{"formula": "ReWMo₂S₈", "sg": "P6̄m2", "xc": "PBE", "density of states within about 0.4 eV of the Fermi level [states/eV per atom]": 0.253}
{"formula": "MgCr₆Al₂GaAs₃", "sg": "P6̄m2", "case": "+0.5% biaxial strain in the (0001) plane", "xc": "LDA", "density of states within about 0.4 eV of the Fermi level [states/eV per atom]": 0.755}
{"formula": "InAgO", "sg": "Cmme", "xc": "revPBE+D3", "density of states within about 0.4 eV of the Fermi level [states/eV per atom]": 0.123}
{"formula": "K₃BiNb₂O₉", "sg": "P4mm", "case": "+3.6% biaxial strain in the (001) plane", "xc": "rSCAN", "density of states within about 0.4 eV of the Fermi level [states/eV per atom]": 0.184}
{"formula": "W₂V₂S₅Te₃", "sg": "Cm", "case": "+2.4% biaxial strain in the (100) plane, other dimensions held", "xc": "rev-vdW-DF2", "density of states within about 0.4 eV of the Fermi level [states/eV per atom]": 0.429}
{"formula": "Ta₂NbC₃", "sg": "P6̄m2", "case": "-3% uniaxial strain along [0001]", "xc": "r2SCAN+rVV10", "density of states within about 0.4 eV of the Fermi level [states/eV per atom]": 0.386}
{"formula": "Pt₃Cu₄Al₅", "sg": "Cmm2", "case": "on the lattice of Co3Cu4Al5", "xc": "PBEsol", "density of states within about 0.4 eV of the Fermi level [states/eV per atom]": 0.330}
{"formula": "ZrSi₅C₃Ge₃", "sg": "Pm", "case": "at 4 GPa", "xc": "SCAN", "density of states within about 0.4 eV of the Fermi level [states/eV per atom]": 0.266}
{"formula": "Ru₁₁Mo", "sg": "Pmm2", "xc": "PBE", "density of states within about 0.4 eV of the Fermi level [states/eV per atom]": 0.861}
{"formula": "Ti₂GeSi₃", "sg": "C222", "xc": "r2SCAN", "density of states within about 0.4 eV of the Fermi level [states/eV per atom]": 0.334}
{"formula": "AgCuAs2S2", "sg": "Pmn21", "case": "-0.5% uniaxial strain along [100]", "xc": "PBE+D3", "density of states within about 0.4 eV of the Fermi level [states/eV per atom]": 0.092, "energy relative to the unstrained cell [meV/atom]": 0.078, "uniaxial stress, positive in tension [GPa]": -0.302}
{"formula": "InBPAs", "sg": "Pm", "xc": "LDA", "density of states within about 0.4 eV of the Fermi level [states/eV per atom]": 0.094}